Simulation summary

- ordered Rb$_{2}$Zr$_{0.5}$Ti$_{0.5}$Sb$_{2}$ (I222, #23): DFT-HSE06 average bond length from Zr to its 4 closest atoms 2.802 angstrom